{"formula": "amorphous form of InGaZnO4", "case": "O atom (of a hydroxyl; neighbours Ga at 1.94 Å (which has 5 O), Zn at 2.25 Å (5 O), In at 2.39 Å (5 O); H at 0.969 Å; 0.97 Å from the defect) at an O vacancy holding two H (charge +2; as one H on metal and a hydroxyl; the missing O was bonded to 3 In and 1 Zn; nearest metals In at 2.0 Å, In at 2.3 Å, In at 2.4 Å, Zn at 2.4 Å and Zn at 3.0 Å)", "xc": "r2SCAN meta-GGA", "remark": "such values missed their lab check; a learned potential made the glass", "¹⁷O quadrupolar coupling constant C_Q [MHz]": -6.53, "asymmetry η_Q of the quadrupole coupling tensor": 0.79}